## amorphous In-Zn-O with In:Zn = 1:2, O atom (of a hydroxyl; neighbours Zn at 1.95 Å (which has 4 O), Zn at 1.99 Å (4 O), Zn at 2.04 Å (4 O); H at 1.030 Å; 1.03 Å from the defect) at interstitial H (charge +1; as a hydroxyl; nearest metals Zn at 2.4 Å, Zn at 2.6 Å, Zn at 2.6 Å, Zn at 2.6 Å and Zn at 2.7 Å), broadening = 1 eV, energy calibrated to expt. ZnO peak
r2SCAN with half a core hole results
remark: such values missed their lab check; a learned potential made the glass; the structure isn't a minimum in HSE06
onset of the O K-edge absorption (where the cross-section reaches 0.25 Mb): 533.58 eV
centroid of the O K-edge absorption (over 528 to 548 eV): 540.50 eV
peak energy of the O K-edge absorption (1st of 2 peaks): 535.8 eV
peak energy of the O K-edge absorption (2nd of 2 peaks): 541.5 eV

## amorphous In-Ga-Zn oxide (In:Ga:Zn = 3:2:1), O atom (of a hydroxyl; neighbours Ga at 2.04 Å (which has 5 O), Zn at 2.19 Å (5 O), In at 2.21 Å (7 O); H at 0.974 Å; 0.97 Å from the defect) at interstitial H (charge +1; as a hydroxyl; nearest metals Zn at 2.3 Å, Ga at 2.4 Å, In at 2.6 Å, Ga at 3.0 Å and In at 3.0 Å), 1 eV broadening, energy scale calibrated to ZnO's measured peak
r2SCAN with a full core hole results
remark: such values missed their lab check; a learned potential made the glass
onset of the O K-edge absorption (where the cross-section reaches 0.25 Mb): 533.68 eV
centroid of the O K-edge absorption (over 528 to 548 eV): 539.59 eV
peak energy of the O K-edge absorption (1st of 3 peaks): 536.2 eV
peak energy of the O K-edge absorption (2nd of 3 peaks): 542.0 eV
peak energy of the O K-edge absorption (3rd of 3 peaks): 545.9 eV

## amorphous phase of In-Ga-Zn-O with 1:3:6 cation stoichiometry, O atom (of a hydroxyl; neighbours Ga at 1.93 Å (which has 4 O), Ga at 1.98 Å (4 O); H at 0.975 Å; 0.98 Å from the defect) at interstitial H (charge +1; as a hydroxyl; nearest metals Ga at 2.4 Å, Ga at 2.5 Å, Zn at 2.8 Å, In at 3.4 Å and Zn at 3.5 Å), broadening = 1 eV, energy calibrated to expt. ZnO peak
r2SCAN with half a core hole results
remark: such values missed their lab check; a learned potential made the glass
onset of the O K-edge absorption (where the cross-section reaches 0.25 Mb): 534.56 eV
centroid of the O K-edge absorption (over 528 to 548 eV): 540.18 eV
peak energy of the O K-edge absorption (1st of 3 peaks): 537.5 eV
peak energy of the O K-edge absorption (2nd of 3 peaks): 543.8 eV
peak energy of the O K-edge absorption (3rd of 3 peaks): 546.9 eV

## amorphous phase of In-Ga-Zn-O with 5:1:3 cation stoichiometry, O atom (neighbours Ga at 1.97 Å (which has 5 O), Zn at 2.04 Å (4 O), In at 2.09 Å (5 O), In at 2.33 Å (7 O)), quenched sample no. 5, free of defects, convolved with a 1 eV broadening function, energies calibrated on the observed peak of ZnO
LAK with a full core hole on r2SCAN geometries results
remark: such values missed their lab check; a learned potential made the glass
onset of the O K-edge absorption (where the cross-section reaches 0.25 Mb): 531.57 eV
centroid of the O K-edge absorption (over 528 to 548 eV): 538.83 eV
peak energy of the O K-edge absorption (1st of 2 peaks): 532.9 eV
peak energy of the O K-edge absorption (2nd of 2 peaks): 541.3 eV

## amorphous Ga-Zn oxide (Ga:Zn = 1:2), O atom (of a hydroxyl; neighbours Ga at 1.97 Å (which has 4 O), Zn at 1.98 Å (4 O); H at 0.979 Å; 0.98 Å from the defect) at interstitial H (charge +1; as a hydroxyl; nearest metals Zn at 2.3 Å, Ga at 2.4 Å, Ga at 2.8 Å, Zn at 3.0 Å and Zn at 3.1 Å), 1 eV broadening, energy scale calibrated to ZnO's measured peak
r2SCAN with a full core hole results
remark: such values missed their lab check; a learned potential made the glass; includes a lasting rearrangement of the glass
onset of the O K-edge absorption (where the cross-section reaches 0.25 Mb): 534.09 eV
centroid of the O K-edge absorption (over 528 to 548 eV): 539.17 eV
peak energy of the O K-edge absorption (the only peak): 536.8 eV

## amorphous phase of In-Ga-Zn-O with 2:1:3 cation stoichiometry, O atom (of a hydroxyl; neighbours Zn at 2.01 Å (which has 5 O), Zn at 2.01 Å (4 O), Zn at 2.02 Å (4 O); H at 0.971 Å; 0.97 Å from the defect) at interstitial H (charge +1; as a hydroxyl; nearest metals Zn at 2.2 Å, Zn at 2.4 Å, Zn at 2.4 Å, Zn at 2.5 Å and Zn at 3.2 Å), broadening = 1 eV, energy calibrated to expt. ZnO peak
LAK with a full core hole on r2SCAN geometries results
remark: such values missed their lab check; a learned potential made the glass; includes a lasting rearrangement of the glass
onset of the O K-edge absorption (where the cross-section reaches 0.25 Mb): 533.65 eV
centroid of the O K-edge absorption (over 528 to 548 eV): 539.79 eV
peak energy of the O K-edge absorption (1st of 2 peaks): 535.4 eV
peak energy of the O K-edge absorption (2nd of 2 peaks): 538.4 eV

## amorphous In-Ga-O with In:Ga = 3:1, O atom (of a hydroxyl; neighbours In at 2.29 Å (which has 6 O), In at 2.40 Å (6 O), In at 2.44 Å (6 O); H at 0.981 Å; 0.98 Å from the defect) at interstitial H (charge +1; as a hydroxyl; nearest metals In at 2.5 Å, In at 2.7 Å, In at 2.9 Å, In at 3.2 Å and In at 3.3 Å), broadening = 1 eV, energy calibrated to expt. ZnO peak
r2SCAN with half a core hole results
remark: such values missed their lab check; a learned potential made the glass
onset of the O K-edge absorption (where the cross-section reaches 0.25 Mb): 532.81 eV
centroid of the O K-edge absorption (over 528 to 548 eV): 539.37 eV
peak energy of the O K-edge absorption (1st of 2 peaks): 535.2 eV
peak energy of the O K-edge absorption (2nd of 2 peaks): 539.6 eV

## amorphous In-Ga oxide (In:Ga = 2:1), O atom (neighbours Ga at 1.86 Å (which has 4 O), In at 2.11 Å (5 O), In at 2.29 Å (6 O), In at 2.39 Å (7 O)), defect-free, quenched sample 8, 1 eV broadening, energy scale calibrated to ZnO's measured peak
r2SCAN with half a core hole results
remark: such values missed their lab check; a learned potential made the glass
onset of the O K-edge absorption (where the cross-section reaches 0.25 Mb): 531.71 eV
centroid of the O K-edge absorption (over 528 to 548 eV): 539.01 eV
peak energy of the O K-edge absorption (1st of 3 peaks): 533.7 eV
peak energy of the O K-edge absorption (2nd of 3 peaks): 539.8 eV
peak energy of the O K-edge absorption (3rd of 3 peaks): 545.8 eV

## low-density non-crystalline InGaZnO4 (mass density 5.24 g/cm³), O atom (neighbours Zn at 1.99 Å (which has 4 O), Zn at 2.08 Å (4 O), In at 2.10 Å (5 O), In at 2.19 Å (6 O)), quenched sample no. 6, free of defects, convolved with a 1 eV broadening function, energies calibrated on the observed peak of ZnO
r2SCAN with half a core hole results
remark: such values missed their lab check; a learned potential made the glass
onset of the O K-edge absorption (where the cross-section reaches 0.25 Mb): 531.93 eV
centroid of the O K-edge absorption (over 528 to 548 eV): 538.58 eV
peak energy of the O K-edge absorption (1st of 2 peaks): 534.4 eV
peak energy of the O K-edge absorption (2nd of 2 peaks): 538.5 eV

## amorphous In-Zn-O with In:Zn = 2:1, O atom (neighbours In at 2.01 Å (which has 4 O), In at 2.07 Å (6 O), In at 2.14 Å (5 O)), quenched sample no. 2, free of defects, convolved with a 1 eV broadening function, energies calibrated on the observed peak of ZnO
r2SCAN with half a core hole results
remark: such values missed their lab check; a learned potential made the glass
onset of the O K-edge absorption (where the cross-section reaches 0.25 Mb): 531.01 eV
centroid of the O K-edge absorption (over 528 to 548 eV): 538.67 eV
peak energy of the O K-edge absorption (1st of 4 peaks): 533.2 eV
peak energy of the O K-edge absorption (2nd of 4 peaks): 535.3 eV
peak energy of the O K-edge absorption (3rd of 4 peaks): 539.2 eV
peak energy of the O K-edge absorption (4th of 4 peaks): 545.4 eV

## amorphous In-Zn oxide (In:Zn = 1:5), O atom (neighbours Zn at 1.97 Å (which has 4 O), Zn at 2.01 Å (5 O), Zn at 2.01 Å (4 O), In at 2.21 Å (5 O)), defect-free, quenched sample 4, 1 eV broadening, energy scale calibrated to ZnO's measured peak
r2SCAN with half a core hole results
remark: such values missed their lab check; a learned potential made the glass
onset of the O K-edge absorption (where the cross-section reaches 0.25 Mb): 531.43 eV
centroid of the O K-edge absorption (over 528 to 548 eV): 538.74 eV
peak energy of the O K-edge absorption (1st of 2 peaks): 536.3 eV
peak energy of the O K-edge absorption (2nd of 2 peaks): 538.1 eV

## amorphous Ga-Zn oxide (Ga:Zn = 1:5), O atom (neighbours Zn at 1.93 Å (which has 4 O), Zn at 1.97 Å (4 O), Zn at 2.02 Å (4 O), Zn at 2.05 Å (4 O)), defect-free, quenched sample 2, 1 eV broadening, energy scale calibrated to ZnO's measured peak
r2SCAN with half a core hole results
remark: such values missed their lab check; a learned potential made the glass
onset of the O K-edge absorption (where the cross-section reaches 0.25 Mb): 532.20 eV
centroid of the O K-edge absorption (over 528 to 548 eV): 538.54 eV
peak energy of the O K-edge absorption (1st of 2 peaks): 535.3 eV
peak energy of the O K-edge absorption (2nd of 2 peaks): 543.6 eV

## amorphous phase of In-Ga-Zn-O with 4:1:1 cation stoichiometry, O atom (neighbours Ga at 1.82 Å (which has 4 O), In at 2.10 Å (4 O), In at 2.14 Å (5 O); 2.39 Å from the defect) at an O vacancy (charge 0; the missing O was bonded to 2 In and 1 Ga; nearest metals Ga at 1.6 Å, In at 1.8 Å, In at 2.5 Å, In at 3.3 Å and In at 3.5 Å), broadening = 1 eV, energy calibrated to expt. ZnO peak
r2SCAN with half a core hole results
remark: such values missed their lab check; a learned potential made the glass
onset of the O K-edge absorption (where the cross-section reaches 0.25 Mb): 531.54 eV
centroid of the O K-edge absorption (over 528 to 548 eV): 538.63 eV
peak energy of the O K-edge absorption (1st of 2 peaks): 534.5 eV
peak energy of the O K-edge absorption (2nd of 2 peaks): 545.4 eV

## amorphous phase of In-Ga-Zn-O with 1:2:1 cation stoichiometry, O atom (neighbours Ga at 1.82 Å (which has 4 O), Ga at 1.88 Å (4 O), In at 2.15 Å (5 O)), quenched sample no. 7, free of defects, convolved with a 1 eV broadening function, energies calibrated on the observed peak of ZnO
r2SCAN with half a core hole results
remark: such values missed their lab check; a learned potential made the glass
onset of the O K-edge absorption (where the cross-section reaches 0.25 Mb): 532.35 eV
centroid of the O K-edge absorption (over 528 to 548 eV): 539.10 eV
peak energy of the O K-edge absorption (1st of 4 peaks): 533.7 eV
peak energy of the O K-edge absorption (2nd of 4 peaks): 537.7 eV
peak energy of the O K-edge absorption (3rd of 4 peaks): 540.1 eV
peak energy of the O K-edge absorption (4th of 4 peaks): 544.7 eV

## amorphous In-Ga-O with In:Ga = 1:2, O atom (neighbours Ga at 1.93 Å (which has 5 O), Ga at 2.04 Å (5 O), In at 2.28 Å (6 O), In at 2.32 Å (6 O)), quenched sample no. 4, free of defects, convolved with a 1 eV broadening function, energies calibrated on the observed peak of ZnO
LAK with a full core hole on r2SCAN geometries results
remark: such values missed their lab check; a learned potential made the glass
onset of the O K-edge absorption (where the cross-section reaches 0.25 Mb): 532.31 eV
centroid of the O K-edge absorption (over 528 to 548 eV): 538.32 eV
peak energy of the O K-edge absorption (1st of 3 peaks): 534.0 eV
peak energy of the O K-edge absorption (2nd of 3 peaks): 538.2 eV
peak energy of the O K-edge absorption (3rd of 3 peaks): 545.8 eV

## amorphous Ga-Zn-O with Ga:Zn = 5:1, O atom (neighbours Ga at 1.84 Å (which has 5 O), Ga at 1.85 Å (4 O), Ga at 1.94 Å (5 O), Ga at 2.30 Å (5 O)), quenched sample no. 2, free of defects, convolved with a 1 eV broadening function, energies calibrated on the observed peak of ZnO
r2SCAN with half a core hole results
remark: such values missed their lab check; a learned potential made the glass
onset of the O K-edge absorption (where the cross-section reaches 0.25 Mb): 533.19 eV
centroid of the O K-edge absorption (over 528 to 548 eV): 540.17 eV
peak energy of the O K-edge absorption (1st of 4 peaks): 535.1 eV
peak energy of the O K-edge absorption (2nd of 4 peaks): 539.7 eV
peak energy of the O K-edge absorption (3rd of 4 peaks): 543.3 eV
peak energy of the O K-edge absorption (4th of 4 peaks): 546.8 eV

## amorphous Ga-Zn-O with Ga:Zn = 1:1, O atom (neighbours Ga at 1.81 Å (which has 4 O), Zn at 1.89 Å (4 O), Ga at 1.90 Å (3 O); 2.96 Å from the defect) at an O vacancy (charge 0; the missing O was bonded to 1 Ga and 2 Zn; nearest metals Ga at 1.5 Å, Zn at 1.8 Å, Zn at 2.1 Å, Ga at 2.8 Å and Ga at 3.3 Å), broadening = 1 eV, energy calibrated to expt. ZnO peak
r2SCAN with a full core hole results
remark: such values missed their lab check; a learned potential made the glass
onset of the O K-edge absorption (where the cross-section reaches 0.25 Mb): 532.22 eV
centroid of the O K-edge absorption (over 528 to 548 eV): 538.89 eV
peak energy of the O K-edge absorption (1st of 3 peaks): 535.6 eV
peak energy of the O K-edge absorption (2nd of 3 peaks): 539.3 eV
peak energy of the O K-edge absorption (3rd of 3 peaks): 546.5 eV

## amorphous phase of In-Ga-Zn-O with 1:4:1 cation stoichiometry, O atom (neighbours Ga at 1.83 Å (which has 4 O), Ga at 1.92 Å (4 O), Ga at 2.15 Å (5 O)), quenched sample no. 2, free of defects, convolved with a 1 eV broadening function, energies calibrated on the observed peak of ZnO
r2SCAN with half a core hole results
remark: such values missed their lab check; a learned potential made the glass
onset of the O K-edge absorption (where the cross-section reaches 0.25 Mb): 532.52 eV
centroid of the O K-edge absorption (over 528 to 548 eV): 538.84 eV
peak energy of the O K-edge absorption (1st of 3 peaks): 534.3 eV
peak energy of the O K-edge absorption (2nd of 3 peaks): 536.9 eV
peak energy of the O K-edge absorption (3rd of 3 peaks): 539.7 eV

## amorphous In-Ga-O with In:Ga = 1:5, O atom (neighbours Ga at 1.88 Å (which has 4 O), Ga at 1.98 Å (5 O), Ga at 2.18 Å (5 O)), quenched sample no. 4, free of defects, convolved with a 1 eV broadening function, energies calibrated on the observed peak of ZnO
r2SCAN with half a core hole results
remark: such values missed their lab check; a learned potential made the glass
onset of the O K-edge absorption (where the cross-section reaches 0.25 Mb): 532.38 eV
centroid of the O K-edge absorption (over 528 to 548 eV): 538.60 eV
peak energy of the O K-edge absorption (1st of 2 peaks): 535.3 eV
peak energy of the O K-edge absorption (2nd of 2 peaks): 539.7 eV

## amorphous In-Zn-O with In:Zn = 5:1, O atom (neighbours Zn at 1.99 Å (which has 4 O), In at 2.17 Å (6 O), In at 2.22 Å (5 O), In at 2.23 Å (6 O)), quenched sample no. 3, free of defects, convolved with a 1 eV broadening function, energies calibrated on the observed peak of ZnO
LAK with a full core hole on r2SCAN geometries results
remark: such values missed their lab check; a learned potential made the glass
onset of the O K-edge absorption (where the cross-section reaches 0.25 Mb): 531.59 eV
centroid of the O K-edge absorption (over 528 to 548 eV): 538.22 eV
peak energy of the O K-edge absorption (1st of 3 peaks): 533.8 eV
peak energy of the O K-edge absorption (2nd of 3 peaks): 536.6 eV
peak energy of the O K-edge absorption (3rd of 3 peaks): 538.5 eV